DFT results

zirconium diarsenide [I4/mcm] was studied in r2SCAN meta-GGA, where its calculated bandgap energy equals 0.00 eV.
Within HSE06 hybrid DFT, BaMgO₂ [P3₁21] is found to have a calculated bandgap energy of 4.75 eV.